DFT results

## amorphous In-Ga-Zn oxide (In:Ga:Zn = 4:1:1), O atom (bonded to 1 In, 1 Ga and 1 Zn; to 2 In, 1 Ga and 1 Zn without the defect; 2.61 Å from the defect) at an O vacancy (charge +2; the missing O was bonded to 4 In; nearest metals In at 2.2 Å, In at 2.4 Å, In at 2.5 Å, In at 2.7 Å and In at 3.6 Å)
LAK on r2SCAN geometries results
remark: such values missed their lab check; a learned potential made the glass
NQCC C_Q for ¹⁷O: 2.67 MHz

## a-InGaZnO (In:Ga:Zn = 1:4:1), O atom (bonded to 2 Ga and 1 Zn; 2.89 Å from the defect) at an O vacancy (charge 0; the missing O was bonded to 3 Ga; nearest metals Ga at 1.5 Å, Ga at 1.7 Å, Ga at 2.5 Å, Ga at 3.3 Å and Ga at 3.5 Å)
r2SCAN meta-GGA results
remark: such values missed their lab check; a learned potential made the glass
NQCC C_Q for ¹⁷O: 4.14 MHz
EFG asymmetry parameter η: 0.48

## amorphous In-Ga-O with In:Ga = 1:2, O atom (bonded to 3 Ga; 3.68 Å from the defect) at an O vacancy (charge +2; the missing O was bonded to 3 Ga; nearest metals Ga at 1.9 Å, Ga at 2.2 Å, Ga at 2.6 Å, In at 2.8 Å and Ga at 3.1 Å)
r2SCAN meta-GGA results
remark: such values missed their lab check; a learned potential made the glass; includes a lasting rearrangement of the glass
NQCC C_Q for ¹⁷O: 3.90 MHz
EFG asymmetry parameter η: 0.75

## non-crystalline Ga2O3, O atom (bonded to 3 Ga; 2.70 Å from the defect) at an O vacancy (charge 0; the missing O was bonded to 3 Ga; nearest metals Ga at 1.4 Å, Ga at 1.7 Å, Ga at 2.3 Å, Ga at 3.3 Å and Ga at 3.4 Å)
LAK on r2SCAN geometries results
remark: such values missed their lab check; a learned potential made the glass; includes a lasting rearrangement of the glass
NQCC C_Q for ¹⁷O: 6.24 MHz